Calculated properties

r2SCAN run on ZrNbSi (space group Pnma) finished: shear modulus = 93 GPa, modulus of elasticity = 233 GPa
r2SCAN run on Zn2Ti3O8 (space group Pc) finished: shear modulus = 79.6 GPa, modulus of elasticity = 208 GPa
LDA run on Pd₅Cd (space group C2/m) finished: shear modulus = 56 GPa, modulus of elasticity = 155 GPa
r2SCAN run on Ba7Pt5 (space group C2/m) finished: shear modulus = 13 GPa, modulus of elasticity = 33 GPa
r2SCAN+rVV10 run on Bi₄Cu₈O₄S₇ (space group I4̄m2) finished: shear modulus = 37 GPa, modulus of elasticity = 98 GPa
r2SCAN run on MnFe₄Co₆Si (space group Immm) finished: shear modulus = 123 GPa, modulus of elasticity = 309 GPa
r2SCAN run on La₃In₅O₁₂ (space group Ia3̄d) finished: shear modulus = 53 GPa, modulus of elasticity = 141 GPa
r2SCAN+rVV10 run on Ba₂FeS₄ (space group P2₁/m) finished: shear modulus = 19 GPa, modulus of elasticity = 51 GPa
PBEsol run on BaLaZr3Os2SnS (space group P4/nmm) finished: shear modulus = 43 GPa, modulus of elasticity = 110 GPa
r2SCAN+rVV10 run on IrCuAl₂ (space group Fm3̄m) finished: shear modulus = 60 GPa, modulus of elasticity = 163 GPa
r2SCAN run on CoPt₃Sn₄ (space group Cmce) finished: shear modulus = 49 GPa, modulus of elasticity = 130 GPa
r2SCAN run on Ti₃VGa₄ (space group Pmma) finished: shear modulus = 79 GPa, modulus of elasticity = 195 GPa
r2SCAN+rVV10 run on Ba₉Sb₂Te₆ (space group R3̄) finished: shear modulus = 14 GPa, modulus of elasticity = 36 GPa
r2SCAN+U run on Na₂Ca₆Mn₈H₃Si₁₅BO₄₅ (space group P1) finished: shear modulus = 49 GPa, modulus of elasticity = 124 GPa
r2SCAN run on Y₆Hf₅N₉ (space group R3̄m) finished: shear modulus = 131 GPa, modulus of elasticity = 318 GPa
r2SCAN run on Ca₄NbO₄ (space group I4/mmm) finished: shear modulus = 77 GPa, modulus of elasticity = 191 GPa
PBEsol run on SrAgSi (space group P6̄m2) finished: shear modulus = 24 GPa, modulus of elasticity = 62 GPa
r2SCAN+rVV10 run on Mo2Te3Se (space group P-6m2) finished: shear modulus = 31 GPa, modulus of elasticity = 75 GPa
r2SCAN run on Tl₃ReO₅ (space group P2₁) finished: shear modulus = 8 GPa, modulus of elasticity = 21 GPa
r2SCAN run on Mn₆Ge (space group P1̄) finished: shear modulus = 44 GPa, modulus of elasticity = 110 GPa
r2SCAN run on Rh2Ti2V2N3 (space group P-3m1) finished: shear modulus = 123 GPa, modulus of elasticity = 313 GPa
r2SCAN run on PbMg₃₁Zn₈O₄₀ (space group I4/m) finished: shear modulus = 111 GPa, modulus of elasticity = 272 GPa
r2SCAN run on Cr3Ir2Au2 (space group P2/m) finished: shear modulus = 76 GPa, modulus of elasticity = 199 GPa
r2SCAN run on YRhGeO₅ (space group Pbam) finished: shear modulus = 81 GPa, modulus of elasticity = 211 GPa